Computed values

Q: What does WC give for monoclinic Ca2O6RhRu (space group C2/m) (remark: doubtful: it includes the strain energy of another functional's geometry)?
A: The formation energy is -1.93 eV/atom.

Q: What does HSE06 give for Sn5GeSi6N16 (space group P1)?
A: The energy of mixing from Ge3Si3N8 and Sn3Si3N8 in the Cc structure is -11.39 meV/atom.

Q: What does HSE06+D3(BJ) give for monoclinic Al3GaSe3Te (space group Cm)?
A: The computed band gap is 1.66 eV.

Q: What does r2SCAN give for a neutral interstitial H atom in cubic Co4FeHf (space group F-43m) (24-atom cell)?
A: The density of states within about 0.4 eV of the Fermi level is 0.885 states/eV per atom, the spin polarisation near the Fermi level is -57.76 %, the net spin moment of the cell is 35.04 μB and the largest spin moment on one atom is 3.109 μB.

Q: What does r2SCAN give for the orthorhombic CdS3Te2Zn4 (010) surface (space group Imm2) (4.1 Å film)?
A: The computed band gap is 1.83 eV.

Q: What does r2SCAN give for the tetragonal CuGe2LaNi (100) surface (space group I-4m2) (4.2 Å film) (remark: doubtful)?
A: The density of states within about 0.2 eV of the Fermi level is 0.710 states/eV per atom.

Q: What does r2SCAN give for Ni substituting for Cu in La3Cu2Zn7 (space group C2/m) (1 in 6)?
A: The density of states within about 0.4 eV of the Fermi level is 0.580 states/eV per atom.

Task: estimate the PBEsol result for Ba2Au2Sn (space group Immm).
Answer: density of states within about 0.2 eV of the Fermi level 0.337 states/eV per atom

When O7Sr2Ta2 (Cmcm) is measured, the band gap is 4.55 eV (powder).
Q: What does HSE06 give for monoclinic O7Sr2Ta2 (space group C2/m)?
A: The computed smallest direct gap is 6.365 eV.

Task: estimate the TM result for a neutral vacancy on the Ga sublattice (site 3 of 3) in tetragonal Ga4IrPd3Y2 (space group P-4m2) (30-atom cell, from the pure elements) (remark: doubtful: it includes the strain energy of another functional's geometry).
Answer: formation energy 1.96 eV

Q: What does HSE06 give for a neutral vacancy on the O sublattice (site 1 of 3) in monoclinic Bi2CaO8Ru (space group P2/m) (24-atom cell)?
A: The density of states within about 0.4 eV of the Fermi level is 0.286 states/eV per atom.

Task: estimate the r2SCAN result for monoclinic BiLa3NP (space group P2_1/m).
Answer: volume 31.3 Å³/atom

Task: estimate the HSE06 result for a Pb dopant on an Al site in rhombohedral AlInTe3 (space group R3m) (1 in 7) (remark: doubtful: the result may have an error that comes from the set-up or the analysis).
Answer: density of states within about 0.4 eV of the Fermi level 0.287 states/eV per atom

Q: What does PBEsol give for a Ni dopant on a Fe site (next to 4 Al and 8 Fe) in tetragonal AlFe6Ga (space group P4/mmm) (4.17% Ni)?
A: The density of states within about 0.4 eV of the Fermi level is 0.729 states/eV per atom, the spin polarisation near the Fermi level is -21.21 %, the net spin moment of the cell is 52.42 μB and the largest spin moment on one atom is 2.354 μB.

Task: estimate the r2SCAN result for the trigonal BiCl6CoTl (11-20) surface (space group P312) (10.0 Å film) (remark: doubtful: the cell isn't fully relaxed).
Answer: net magnetic moment 0.33 μB/atom

Q: What does PBEsol give for an I dopant on a Br site in rhombohedral Br6Na3Sm (space group R-3) (16.7% I)?
A: The density of states within about 0.4 eV of the Fermi level is 0.709 states/eV per atom, the spin polarisation near the Fermi level is 90.65 %, the net spin moment of the cell is 5 μB and the largest spin moment on one atom is 5.237 μB.